Simulation summary

| compound | space group | system | theory | remark | result |
|---|---|---|---|---|---|
| elementary step *H2O → *OH + *H on Ir(211) in the presence of 1.6 adsorbed MeCp per nm² | - | periodic surface cell of 1.82 square nanometres | rev-vdW-DF2 | this method missed its lab check on clean surfaces' barriers; the clean surface's cell may differ in width | energy of the transition state less that on the clean surface, both relative to the gas 0.02 eV |
| CHCHCCHCHCHC* → CCHCHCHC* + C2H2* on Pt(111) | - | - | harmonic transition-state theory on RPBE//rev-vdW-DF2 | - | log10 of the forward rate constant in s⁻¹ (200 °C) 1.3; log10 of the forward rate constant in s⁻¹ (300 °C) 3.5; log10 of the forward rate constant in s⁻¹ (400 °C) 5.1; log10 of the backward rate constant in s⁻¹ (300 °C, per site at unit coverages) -1.1 |
| o-HfO2 | Pca2_1 | O self-interstitial (O_i), total magnetization (μB): 1 for q = -1, 0 for q = -2 | HISS | one charge is never the lowest (negative U); this method missed its lab check | transition level above valence band (-1/-2) 2.34 eV; transition level below conduction band (-1/-2) 4.63 eV |
| reaction Rh(acac)(cod)* → Rh(cyclo[CCH2CH2CHCHCH2CH2CH])(acac)* + H* on Rh(211) precovered with 7.3 CO per nm² | - | 1.78 nm² cell, acac: acetylacetonate, cod: 1,5-cyclooctadiene | RPBE//rev-vdW-DF2 | the reactant is unbound in this method, so this means little | activation barrier from the adsorbed reactant 1.17 eV |
| Si(OSiH3)3-H + H2SO5 reaction in water oxidizing the Si-H bond (cluster model of silicon's native oxide) | - | multi-step oxidation pathway, 3 extra explicit waters, 1 mol L⁻¹ pre-associated etchant | LC-ωPBE-D3(BJ)/SMD//B3LYP-D4 | this method missed its lab check; the change with temperature is unreliable | log10 of the Eyring rate per bond in s⁻¹ (80 °C, 1 mol/L of preassociated etchant) -8.9; log10 of the Eyring rate per bond in s⁻¹ (130 °C, 1 mol/L of preassociated etchant) -7.5 |
| wurtzite AlN | P6_3mc | pair made of a S substitutional on N and a Mg substitutional on Al (S_N–Mg_Al), charge +1, spin 1/2, about Cs symmetry, nucleus: N with 4 Al at 1.86 to 1.90 Å, 2.96 Å from the atom with the most spin, mean of 2 alike | r2SCAN on HSE06 geometries | in a test radical the isotropic part was over 25% off the all-electron value | isotropic ¹⁴N hyperfine coupling a 1.54 MHz; axial ¹⁴N hyperfine coupling b (A∥ = a + 2b) 1.88 MHz |
| baddeleyite (ZrO2) | - | pair made of a N substitutional on O and a Hf substitutional on Zr (N_O–Hf_Zr), charge state -1, at the O site coordinated by 4 Zr at 2.15–2.27 Å | r2SCAN | - | Bader charge of O (mean over 2 atoms 2.2 Å from the defect's centre) -1.36 e; Bader charge of O (one atom 2.3 Å from the defect's centre) -1.30 e; Bader charge of O (one atom 2.4 Å from the defect's centre) -1.30 e; Bader charge of Zr (mean over 2 atoms 2.6 Å from the defect's centre) 2.60 e; Bader charge of O (one atom 3.0 Å from the defect's centre, the lower in value of 2 sorts there) -1.36 e; Bader charge of O (one atom 3.0 Å from the defect's centre, the higher in value of 2 sorts there) -1.30 e |
| gas-phase reaction Sn(NH2)3Cl + NH3 → Sn(NH2)4 + HCl | - | - | ωB97X-D3(BJ) | - | reaction entropy at 298 K and 1 bar -15.5 J/(mol K); zero-point contribution to the reaction enthalpy -8.9 kJ/mol |
| bare anatase TiO2(101) | - | surface Ti atom (bonded to 5 O, and to Cl of the adsorbate; 0.8 Å below the adsorbate-free surface's top heavy atom; one of 3 alike) beside intact adsorbed ZrCl4, coverage 0.86 per nm² | PBEsol ΔSCF on r2SCAN+rVV10 geometries | its lab check passed, but had no case like this; its calibration, in a metal, may not carry over; less sure, as electrons probably drifted into a level that the hole pulls down; less sure for a transition metal in a compound | core-level Ti 2p3/2 binding energy (from the vacuum level of the adsorbate-free surface, calibrated to one measured line) 462.95 eV |
| α-AlF3(01-12) at the pentacoordinated surface site | - | ligand transfer F* + SOCl2 → Cl* + SOFCl, which hands Cl to a top Al atom (originally bonded to 5 F), in-plane supercell area: 1.92 nm2 | RPBE//r2SCAN+rVV10 | r2SCAN+rVV10 missed its lab check on barriers; a higher saddle may lie on the way; a lower path may exist; the barrier may be largely the molecule's release from another site | activation barrier (from the adsorbed state) 1.42 eV; transition-state energy (relative to the separated reactants) 1.05 eV; reverse barrier (from the adsorbed products) 0.10 eV |
| Co at the Σ5 (001) twist grain boundary in fcc Cu | - | substituting for Cu, 1.56 solute atoms per nm² | r2SCAN | - | shortest Co-Cu distance 2.58 Å; Bader charge of the Co solute 0.24 e; expansion normal to the boundary, relative to the clean one 0.00 Å; magnetic moment of the Co solute 1.93 μB |
| fluorine-passivated wurtzite ZnO(10-10) with 11.9 fluorine atoms per nm² | - | ligand transfer F* + CH3OH → OCH3* + HF, which hands OCH3 to a top Zn atom (originally bonded to 4 F and 1 O), in-plane supercell area: 1.34 nm2 | transition-state theory on RPBE//r2SCAN+rVV10 | r2SCAN+rVV10 missed its lab check on barriers; a higher saddle may lie on the way; the surface is metastable, as it has a lower form | log10 of the rate of crossing the barrier in s⁻¹ (from the gas at 1 Torr, per free site, 150 °C) -1.8; log10 of the rate of crossing the barrier in s⁻¹ (from the gas at 1 Torr, per free site, 250 °C) -1.0; log10 of the rate of crossing the barrier in s⁻¹ (from the gas at 1 Torr, per free site, 350 °C) -0.5 |